Computed values

| Compound | Symmetry | System | Method | WF [eV] |
|---|---|---|---|---|
| Sc6Al2O | Fm-3m | (110) surface | r2SCAN+rVV10 | 2.83 |
| tetragonal Ti3P(3 1 0) surface | P4_2/n, #86 | - | r2SCAN | 3.63 |
| orthorhombic Co3Ni(1 0 0) surface | Pmma, #51 | - | r2SCAN | 4.92 |
| MgZr3N | Cmcm | (010) surface | r2SCAN | 3.44 |
| hexagonal ErIr3B2(21-31) surface | P6/mmm, #191 | - | r2SCAN | 4.48 |
| NiTi2Te4 | C2/m | (103) surface | r2SCAN | 4.70 |
| NbW9 | P2/m | (001) surface | r2SCAN | 3.94 |
| MgHf3N | Pm-3m | (110) surface | r2SCAN | 3.58 |
| FeB-type YPt(1 0 1) surface | - | - | r2SCAN | 2.69 |
| tetragonal Ta4Ga2N(1 0 2) surface | P4/mmm, #123 | - | r2SCAN | 3.89 |
| cubic Er2RuIr(1 1 0) surface | Fm-3m, #225 | - | r2SCAN | 3.81 |
| Tc4N | P2/m | (101) surface | r2SCAN | 4.30 |
| ScRh4Si2 | Pnma | (001) surface, another cut | r2SCAN | 4.30 |
| cubic ErPt2(1 1 0) surface | Fd-3m, #227 | - | r2SCAN | 4.09 |